Calculations on Zn₂RuSc₂ (I4/mmm) with HSE06 yield a wavenumber of the lowest-lying optical phonon at the Brillouin zone centre (negative if imaginary) of 104.6 1/cm. With LDA, we obtain for HgZn3Te4 (R3m) a volume of 28.9 Å^3/atom. With PBEsol, we obtain for Ta6O (C2/m) (at 15 GPa) a wavenumber of the lowest-lying optical phonon at the Brillouin zone centre (negative if imaginary) of 98.21 1/cm. Calculations on CdLiRbTe₂ (I4̄m2) with M11-L (remark: doubtful) yield a direction-averaged hole mass mh (harmonic mean) of 1.039 m_e. With r²SCAN, we obtain for CuTi₃ (Pm3̄n) (on the lattice of Ti3Au) (remark: without LO-TO splitting) a highest optical phonon frequency at Γ of 289 1/cm. Calculations on AlTlLi₂Se₂S₂ (C2) with MACE-MPA-0 (machine-learned potential) (remark: without LO-TO splitting) yield a highest optical phonon frequency at Γ of 399 1/cm. Calculations on Ti3Mn3IrRh2Sn3 (Imm2) with optB88-vdW (remark: doubtful: it includes the strain energy of another functional's geometry) yield a mixing energy relative to TiMnRhSn and TiMnIrSn in the F4̄3m structure of -0.654 meV per atom. Calculations on NbTa₂AsN₂ (Amm2) with PET-OMAD-S (machine-learned potential) yield a volume of 12.8 Å^3/atom. Calculations on AuCa₂ (Cmce) (+0.5% uniaxial strain along [100]) with HSE06 (remark: without LO-TO splitting) yield a highest optical phonon frequency at Γ of 174 1/cm. With HSE06, we obtain for Rb2CdGeS4 (I-4) a Debye temperature from elastic wave velocities of 174.1 K. Calculations on Al₂SiTe (I4̄2d) with r²SCAN (remark: doubtful) yield an electron effective mass m* of 0.34 m_e. Calculations on W₄TaTi (Cmmm) with optB86b-vdW yield a volume of 16.2 Å^3/atom. Calculations on Cd₃MgS₃Se (P3m1) (-2.4% biaxial strain in the (0001) plane) with r²SCAN yield a static dielectric constant of 8.2. With r²SCAN, we obtain for TlRbK₂I₄ (P2/m) a mass density of 3.959 g cm⁻³, a mean nearest-neighbour (NN) spacing of 3.552 Å, a unit-cell parameter a of 8.759 Å, a lattice parameter b of 5.058 Å, a cell length c of 8.789 Å and a ∠(a, c) of the conventional cell of 109.4 °. Calculations on AlInBAs₃ (Cm) with r2SCAN+D3(BJ)-ATM yield a calculated electronic band gap of 0.63 eV. Calculations on CoMo (P4/mmm) with SOGGA yield a DOS near EF (about ±0.4 eV) of 0.798 states/eV per atom. Calculations on InSr₂SbO₆ (C2/m) with MACE-MPA-0 (machine-learned potential) yield a formation enthalpy of -2.32 eV per atom. Calculations on BiSb₃Se₆ (Pm) with RPA@r2SCAN yield a formation enthalpy of -0.28 eV per atom. With BLYP, we obtain for Zn₂Cd₂MgS₅ (Imm2) (remark: without LO-TO splitting) a highest optical phonon frequency at Γ of 362 1/cm. Calculations on Tl₂NaKCl₄ (P2/m) (on the lattice of KNaTl2Br4) with WC yield a calculated Eg^dir of 3.413 eV. Calculations on AlNiMn (P4/nmm) with HSE06 yield a volume of 11.3 Å^3/atom. With HSE06, we obtain for CrBa₂SbO₆ (C2/m) (on the lattice of Sr2CrSbO6) a calculated electronic band gap of 2.95 eV. Calculations on AlKSi (P6₃/mmc) with PET-OMAD-S (machine-learned potential) yield a volume of 27.8 Å^3/atom. With optB88-vdW, we obtain for RhPd2Sn (P4/mmm) a DOS near EF (about ±0.2 eV) of 1.027 states/eV per atom and a ⟨vF⟩ of 2.763 10⁵ m/s. With r²SCAN, we obtain for MgCdO2 (R-3m) (-1% biaxial strain in the (0001) plane) a strain-induced change in total energy of 2.231 meV per atom and a mean in-plane stress (negative in compression) of -3.023 GPa. With MACE-MPA-0 (machine-learned potential), we obtain for Ag₂MgSiTe₄ (I4̄2m) (-2% biaxial strain in the (100) plane) (remark: without LO-TO splitting) a highest optical phonon frequency at Γ of 318 1/cm. Calculations on CuSrP (P6̄m2) with r²SCAN yield a Debye temperature from elastic wave velocities of 383.5 K. With BLYP, we obtain for BaTa₂O₆ (barium metatantalate) (P3̄1m) (+0.8% biaxial strain in the (0001) plane) a strain-induced change in total energy of 1.737 meV per atom and a mean in-plane stress (negative in compression) of 2.123 GPa. Calculations on Al6BAs7 (R3m) with r²SCAN yield a wavenumber of the lowest-lying optical phonon at the Brillouin zone centre (negative if imaginary) of 43.08 1/cm. With r2SCAN+SOC, we obtain for Hg₄STeSe₂ (Cm) a formation enthalpy of -0.24 eV per atom. Calculations on TiScO (P4/nmm) with PBEsol+DMFT yield a maximum dynamically screened moment of a d shell in the paramagnetic state of 0.245 μB, a largest instantaneous d-shell magnetic moment of 1.649 μB and a ratio of the quasiparticle effective mass to the band mass of 1.196. Calculations on LaYO3 (P-3m1) (+2% uniaxial strain along [0001]) with PBEsol (remark: without LO-TO splitting) yield a highest optical phonon frequency at Γ of 533 1/cm.